Q: What does TASK on r2SCAN geometries give for cubic BN (F-43m) with Se on 6.25% of the N sites (5.3×10²¹ cm⁻³) (periodic array of neutral dopants, at the undoped r2SCAN lattice, no spin-orbit coupling) (remark: not checked against measurements)?
A: The energy shift upon doping of the lowest component of the split valence band maximum is -1.390 eV, the spectral weight of the lowest sublevel of the split valence band edge is 14 %, the shift of the second-lowest VBM sublevel (doped − undoped) is 0.369 eV and the spectral weight of the second-lowest sublevel of the split valence band edge is 82 %.

Q: What does TASK on r2SCAN geometries give for AlSb (F-43m) with O replacing 1.56% of the Sb atoms (2.7×10²⁰ cm⁻³) (q = 0 dopants in a periodic supercell, undoped-host r2SCAN+rVV10 lattice parameters, 3m site symmetry, scalar-relativistic) (remark: not checked against measurements)?
A: The shift of the lowest majority-spin VBM-derived level upon doping is -0.025 eV, the spectral weight carried by the lowest level split from the top of the valence band, for majority spin is 86 %, the ΔE on doping, 2nd-lowest split VBM level (majority spin) is 0.214 eV and the host VBM character of the second-lowest VBM-derived majority-spin level is 7 %.

Task: estimate the TASK on r2SCAN geometries result for AlP (F-43m) with Cd replacing 3.12% of the Al atoms (7.6×10²⁰ cm⁻³) (neutral dopants on a regular lattice, r2SCAN cell of the dopant-free crystal, SOC off) (remark: not checked against measurements).
Answer: energy shift upon doping of the lowest component of the split valence band maximum -0.367 eV, spectral weight of the lowest sublevel of the split valence band edge 22 %, shift of the second-lowest VBM sublevel (doped − undoped) 0.177 eV and spectral weight of the second-lowest sublevel of the split valence band edge 75 %

Q: What does TASK on r2SCAN geometries give for Ti_Zn-doped Zn2SnO4 (P4122) at 12.5% site fraction, 3.1×10²¹ Ti/cm³ (periodic neutral impurity centers, 6 O in the first coordination shell, pristine r2SCAN lattice vectors, non-SOC calculation) (remark: not checked against measurements; dopant states pin the Fermi level, so the carrier count is an estimate; the valence band edge is ill-defined)?
A: The doping-induced valence-band-edge shift ΔEv for the lowest split component (minority spin) is -0.126 eV, the spectral weight of the lowest sublevel of the split VB edge for minority spin is 46 %, the ΔE on doping, 2nd-lowest split VBM level (minority spin) is 0.021 eV and the minority-spin spectral weight of the second-lowest level of the split valence band edge is 27 %.

Q: What does TASK on r2SCAN geometries give for anatase TiO2 (I41/amd) with Ge on 3.12% of the Ti sites (9.1×10²⁰ cm⁻³) (periodic array of neutral dopants, at the undoped r2SCAN lattice, no spin-orbit coupling) (remark: not checked against measurements)?
A: The energy shift upon doping of the lowest component of the split valence band maximum is -0.069 eV, the spectral weight of the lowest sublevel of the split valence band edge is 16 %, the shift of the second-lowest VBM sublevel (doped − undoped) is 0.020 eV and the spectral weight of the second-lowest sublevel of the split valence band edge is 83 %.

Task: estimate the LAK on r2SCAN geometries result for the R3m phase of InGaZnO4 with sulfur impurities occupying 1.56% of the oxygen lattice sites (7.7×10²⁰ per cm³) (layered host with Ga and Zn in separate planes, neutral periodic dopants, site surrounded by 1 Ga and 3 Zn, undoped r2SCAN lattice kept, Wyckoff site symmetry 3m, no SOC) (remark: not checked against measurements; another form is close in energy, and other methods may prefer it).
Answer: energy shift upon doping of the lowest component of the split valence band maximum -0.186 eV, spectral weight of the lowest sublevel of the split valence band edge 38 %, shift of the second-lowest VBM sublevel (doped − undoped) 0.172 eV and spectral weight of the second-lowest sublevel of the split valence band edge 55 %

Task: estimate the LAK on r2SCAN geometries result for Cd-doped Ge (Fd-3m, 3.12 at.% substitutional Cd, 1.4×10²¹ cm⁻³) (neutral dopants in a periodic supercell, undoped r2SCAN lattice parameters, without SOC, CBM taken at L) (remark: not checked against measurements).
Answer: energy shift upon doping of the lowest component of the split valence band maximum -0.801 eV, spectral weight of the lowest sublevel of the split valence band edge 20 %, shift of the second-lowest VBM sublevel (doped − undoped) 0.467 eV and spectral weight of the second-lowest sublevel of the split valence band edge 77 %

Task: estimate the r²SCAN result for C2/m β-Ga2O3 with 1.11% S substitution on the O sublattice (6.3×10²⁰ dopants/cm³) (neutral dopants in periodic images, 3 Ga neighbours, 1 tetrahedral, cell of undoped host at r2SCAN, no SOC) (remark: not checked against measurements).
Answer: energy shift upon doping of the lowest component of the split valence band maximum -0.031 eV, spectral weight of the lowest sublevel of the split valence band edge 73 %, shift of the second-lowest VBM sublevel (doped − undoped) 0.405 eV and spectral weight of the second-lowest sublevel of the split valence band edge 14 %

Task: estimate the TASK on r2SCAN+rVV10 geometries result for 2H-WSe2:C (P63/mmc, [C] = 6.7×10²⁰ cm⁻³, 2.08% of Se sites) (periodically doped bulk layered solid, neutral dopants, cell held at the pristine r2SCAN+rVV10 size and shape, no spin-orbit interaction) (remark: not checked against measurements; the valence band edge is ill-defined).
Answer: energy shift upon doping of the lowest component of the split valence band maximum -0.198 eV, spectral weight of the lowest sublevel of the split valence band edge 73 %, shift of the second-lowest VBM sublevel (doped − undoped) 0.663 eV and spectral weight of the second-lowest sublevel of the split valence band edge 22 %

Task: estimate the LAK on r2SCAN geometries result for AlP (F-43m) with Zn on 1.56% of the Al sites (3.8×10²⁰ cm⁻³) (periodic array of neutral dopants, at the undoped r2SCAN lattice, no spin-orbit coupling) (remark: not checked against measurements).
Answer: energy shift upon doping of the lowest component of the split valence band maximum -0.212 eV, spectral weight of the lowest sublevel of the split valence band edge 20 %, shift of the second-lowest VBM sublevel (doped − undoped) 0.104 eV and spectral weight of the second-lowest sublevel of the split valence band edge 79 %

Q: What does TASK on r2SCAN geometries give for As-doped GaN (P63mc, 2.78% of N sites substituted, 1.2×10²¹ cm⁻³) (neutral dopants on a regular lattice, r2SCAN cell of the dopant-free crystal, SOC off) (remark: not checked against measurements; the valence band edge is ill-defined)?
A: The energy shift upon doping of the lowest component of the split valence band maximum is -0.199 eV, the spectral weight of the lowest sublevel of the split valence band edge is 60 %, the shift of the second-lowest VBM sublevel (doped − undoped) is 0.559 eV and the spectral weight of the second-lowest sublevel of the split valence band edge is 35 %.